Calculated properties

Task: estimate the r²SCAN result for CuPO3 (space group No. 148).
Answer: net spin moment 0.0 μB per atom

Q: What does r2SCAN+D4 give for Sc2TeO6 (space group P321)?
A: The net spin moment is 0.0 μB per atom.

Task: estimate the r2SCAN+rVV10 result for NbS2ICl (space group P-1).
Answer: net spin moment 0.0 μB per atom

Task: estimate the r2SCAN+rVV10 result for SiS (space group No. 36).
Answer: net spin moment 0.0 μB per atom

Task: estimate the r²SCAN result for Pd4InSb (space group No. 62).
Answer: net spin moment 0.0 μB per atom

Q: What does r²SCAN give for HfZn (space group Pm-3m)?
A: The net spin moment is 0.0 μB per atom.

Q: What does r2SCAN+rVV10 give for NbS3-I (space group P-1)?
A: The net spin moment is 0.0 μB per atom.

Task: estimate the r²SCAN result for BaRe2O8 (space group P-3m1).
Answer: net spin moment 0.0 μB per atom

Q: What does r2SCAN+U+rVV10 give for Ba16HgMn7I48 (space group No. 2) (remark: the magnetic order is undecided)?
A: The net spin moment is 0.1 μB per atom.

Q: What does r²SCAN give for TiPtZn2 (space group No. 225)?
A: The net spin moment is 0.0 μB per atom.

Q: What does r²SCAN give for Dy2Er3S7 (space group No. 12) (remark: 4f moments left out)?
A: The net spin moment is 0.0 μB per atom.

Task: estimate the r2SCAN+rVV10 result for Sr3ZnSe4 (space group No. 215).
Answer: net spin moment 0.0 μB per atom

Q: What does r2SCAN+rVV10 give for Ag2TeO3 (space group No. 14)?
A: The net spin moment is 0.0 μB per atom.

Q: What does r2SCAN+rVV10 give for Th2AsTe2 (space group P-3m1)?
A: The net spin moment is 0.0 μB per atom.

Task: estimate the r²SCAN result for Sr4CaO5 (space group No. 12).
Answer: net spin moment 0.0 μB per atom

Q: What does r2SCAN+U give for Cu5FeO8 (space group No. 216)?
A: The net spin moment is 0.2 μB per atom.